Formula, Symmetry, Case, Method, Remark, Result, experiment
LaS2, Pnma, "(100) surface, 12.1 Å film", r2SCAN, -, E_vac − E_VBM 4.29 eV, -
Cd4HgSe2Te3, Cm, "arsenic on the tellurium site (AsTe) (site 2 of 3), 1 in 9", LDA, doubtful: it includes the strain energy of another functional's geometry, ΔE_sub 0.93 eV, -
HfTaN, P4/nmm, "niobium on the tantalum site (NbTa), 1 in 8", PET-OMAD-S (machine-learned potential), -, ΔE_sub 0.04 eV, -
LaCuO3, Ama2, "Zr substituting for La, 1 in 8", HSE06, -, ΔE_sub -0.53 eV, -
Ti3Ru, Immm, "(010) slab, 4.4 Å film", LDA, -, electron work function 4.43 eV, -
Fe2Co2Al7, C2/m, "(100) slab, 8.9 Å film", EAM (force field), -, specific surface energy 1.52 J/m², -
Y5Ag, P4/mmm, "(110) slab, 7.5 Å film", r2SCAN, -, electron work function 2.85 eV, -
Mg2Au2Ag, P4/mbm, "neutral gold antisite on the magnesium site (AuMg), 30-atom cell", vdW-DF2, -, density of states within about 0.4 eV of the Fermi energy 0.322 states/eV per atom, -
Li2MgIr, P-43m, "manganese on the magnesium site (MnMg) (next to 4 Ir, 4 Li and 6 Mg), 1 in 8", r2SCAN, -, ΔE_sub 0.01 eV, -
Cs2KCrBr6, Fm-3m, "neutral F interstitial, 30-atom cell", PBEsol, -, net spin magnetic moment per cell 8 μ_B; largest local spin magnetic moment μ_spin 2.848 μ_B, -
TlFeSe2, C2/m, "(100) slab, 15.4 Å film", r2SCAN, not the ground state; doubtful, electron work function 4.05 eV, -
ordered W0.75Mo0.25Ru3, Pmm2, -, r2SCAN+SOC, -, density of states within about 0.4 eV of the Fermi energy 0.973 states/eV per atom, -
Mn2NiGe, P4/mmm, "neutral Mn-on-Ge antisite, 32-atom cell, from the pure elements", PET-OMat-S (machine-learned potential), -, formation energy E_f 0.90 eV, -
CaMoO4, I41/amd, -, HSE06, -, E_form -2.53 eV per atom, "CaMoO4 (tetragonal, I41/a): formation enthalpy -1546 kJ/mol (298 K)"
MgCdZn2Te4, P3m1, -, LDA, -, average electron effective mass 0.08 mₑ, -
La6Ag5Al, Cmmm, -, PBEsol, -, density of states within about 0.4 eV of the Fermi energy 1.020 states/eV per atom; Voigt–Reuss–Hill shear modulus 12.99 GPa; polycrystalline Young's modulus (Hill) 36.19 GPa; Hill-averaged Poisson ratio 0.393; aggregate compressional wave velocity VP 3.172 km s⁻¹; vt (polycrystal) 1.332 km s⁻¹, -